Calculated properties

optPBE-vdW predicts that the (11-20) surface of Pb2O3 [R-3] (11.5 Å film) has a valence band maximum below the vacuum level of 6.12 eV.